compound & symmetry & system & theory & remark & result \\
\hline
vacancy-ordered double perovskite K2TiCl6 & Fm-3m & Sr substituting for K, 1 in 8 & PBEsol & - & computed largest gap near E$_{F}$ 2.126 eV; computed gap between the highest occupied and lowest unoccupied levels 0.000 eV \\
tetragonal La$_{4}$YAu$_{5}$ (110) & P4/mmm, #123 & 10.4 Å slab & r²SCAN & - & work function φ 2.9 eV \\
orthorhombic BaAlGaSe$_{4}$ & Ama2, #40 & - & LDA & doubtful: it includes the strain energy of another functional's geometry & mixing enthalpy with respect to Cccm BaGa$_{2}$Se$_{4}$ and Cccm BaAl$_{2}$Se$_{4}$ 1.510 meV/atom \\
orthorhombic VRu$_{2}$Zn & Immm, #71 & - & r²SCAN-L & - & computed E$_{gap}$ 0.0 eV \\
SrSiAs$_{2}$O$_{8}$ & - & (100) slab, slab thickness of about 12 Å, indexed in the ordered cell, O atoms nearest the surface replaced with S & optB88-vdW & - & work function φ 6.9 eV \\
tetragonal YSc$_{2}$ZrSb$_{2}$ (100) & I4mm, #107 & 6.2 Å slab & r²SCAN & - & avg. NN distance r$_{NN}$ 2.973 angstrom; film thickness measured between the outermost atomic centers 4.774 angstrom; minimum interatomic distance 2.875 angstrom \\
hexagonal SrMgGa$_{4}$ (11-20) & P-6m2, #187 & 4.4 Å slab & r²SCAN+D3(BJ) & - & computed E$_{gap}$ 0.0 eV \\
CaCdPb & P-62m & (10-10) surface, 6.7 Å film & r²SCAN & - & surface energy σ 0.8 J m-2 \\
tetragonal LaPt$_{4}$ & I4/mmm, #139 & - & HSE06 & - & density of states within about 0.4 eV of the Fermi energy 0.788 states/eV per atom; elastic stiffness c11 217.6 GPa; elastic stiffness c12 154.6 GPa; elastic stiffness c13 122.4 GPa; elastic stiffness c33 198.3 GPa; elastic stiffness c44 23.83 GPa \\
hexagonal Hf$_{3}$Ir$_{2}$RhAl$_{3}$ (10-10) & P-62m, #189 & 6.2 Å slab & LDA & - & density of states within about 0.2 eV of the Fermi energy 0.774 states/eV per atom \\
monoclinic ordered Hf$_{0.5}$Ti$_{0.5}$S$_{2}$ (100) & P2$_{1}$, #4 & 17.4 Å slab & HSE06 & - & avg. NN distance r$_{NN}$ 2.402 angstrom; film thickness measured between the outermost atomic centers 16.82 angstrom; minimum interatomic distance 2.219 angstrom \\
cubic ordered SrMg$_{0.5}$Zn$_{0.5}$ & Fm-3m, #225 & - & HSE06 & - & density of states within about 0.4 eV of the Fermi energy 0.696 states/eV per atom \\